Simulation summary

| compound | system | functional | remark | classical capture barrier from the configuration-coordinate curves (electron capture at charge +1) [eV] | Marcus capture barrier (electron capture at charge +1) [eV] | classical capture barrier from the configuration-coordinate curves (hole capture at charge 0) [eV] |
|---|---|---|---|---|---|---|
| ferroelectric orthorhombic HfO2 | H interstitial, total spin moment of 0 μB in the +1 charge state and 1 μB in the 0 charge state | DD-r2SCAN | one charge is never the lowest (negative U); from an extrapolated curve; such barriers missed their lab check, and real ones can be far lower | 0.05 | 0.06 | 2.23 |